Na2HgPb (space group Cmcm), (110) surface
functional: r²SCAN+rVV10
specific surface energy: 0.43 J/m2

Ba4P2O (space group Cmce), (001) surface
functional: r²SCAN+rVV10
specific surface energy: 0.62 J/m2

hexagonal PtBa (space group P63/mmc), (11-24) face
functional: r²SCAN+rVV10
specific surface energy: 0.86 J/m2

rhombohedral GaNi3Sc4 (space group R-3m), (11-20) face, no spin
functional: DFT (r2SCAN)
specific surface energy: 1.36 J/m2

triclinic CuS2Br6 (space group P-1), (02-1) face
functional: r²SCAN+rVV10
specific surface energy: 0.18 J/m2

monoclinic Al3Cu7Th2 (space group P2/m), (001) face
functional: DFT (r2SCAN)
specific surface energy: 1.50 J/m2

orthorhombic In2IrPr (space group Cmcm), (170) face
functional: DFT (r2SCAN)
specific surface energy: 0.99 J/m2

triclinic Gd5Te7 (space group P-1), (12-1) face
functional: DFT (r2SCAN)
specific surface energy: 0.42 J/m2

Hg8Bi (space group P-1), (1-21) surface
functional: r²SCAN+rVV10
specific surface energy: 0.43 J/m2

hexagonal LiKS (space group P63/mmc), (10-12) face
functional: DFT (r2SCAN)
specific surface energy: 0.48 J/m2

rhombohedral Ti3RhS6 (space group R-3), (11-20) face
functional: DFT (r2SCAN)
specific surface energy: 0.68 J/m2

Zn4TeS3 (space group P-43m), (100) surface
functional: DFT (r2SCAN)
specific surface energy: 0.57 J/m2

johannsenite (MnCaSi2O6), (010) face
functional: r²SCAN+U
specific surface energy: 0.96 J/m2

monoclinic MgCu2GeTeSe3 (space group Cm), (10-1) face
functional: DFT (r2SCAN)
remark: may be polar
specific surface energy: 0.45 J/m2

rhombohedral ReIn6O12 (space group R-3), (21-31) face
functional: DFT (r2SCAN)
specific surface energy: 0.92 J/m2

In4SbP3 (space group P-43m), (100) surface
functional: r²SCAN+rVV10
specific surface energy: 0.84 J/m2